DFT results

1. slab model of the orthorhombic Pca21 HfO2 (011) surface (free-standing, 8 cation layers), polar c axis, coverage of 2 H2O per 37 Å² on each face: r²SCAN+rVV10 (remark: not checked against measurements; includes the effect of the field from its faces' net charge) slab energy in excess of the bulk crystal and free H2O at 0 K, divided by the total area of both surfaces 0.559 J m-2, formation energy relative to monoclinic P21/c bulk and gas-phase H2O at 0 K 206.8 meV per cation
2. slab model of the orthorhombic Pca21 Hf0.5Zr0.5O2 (001) surface (free-standing, 6 cation layers), slab with 2 O replaced per side in a 26 Å² cell (2 F per replaced atom), c as the polar axis, Hf planes alternating with Zr planes, positive/negative faces defined as cut: r²SCAN+rVV10 (remark: not checked against measurements; the film left that phase as it relaxed, and what it became depends on the search) surface excess energy per unit area, averaged over the top and bottom surfaces and referenced to the crystal and free HF and H2O at 0 K -1.424 J m-2, E_form referenced to monoclinic P21/c bulk and free molecular HF and H2O at 0 K -352.5 meV per cation, E_vac(P+ face) − E_vac(P− face) 0.00 eV
3. free-standing (112) slab of tetragonal (P42/nmc) ZrO2 with 4 cation layers, hkl relative to a 3.6 Å × 3.6 Å × 5.2 Å cell, unpassivated: PBEsol on r²SCAN+rVV10 geometries (remark: not checked against measurements; the film left that phase as it relaxed, and what it became depends on the search) surface excess energy per unit area relative to the parent crystal, averaged over both sides 1.292 J m-2, E_rel (reference: bulk monoclinic P21/c) 824.2 meV per cation, absolute vacuum-level difference between the two surfaces 0.00 eV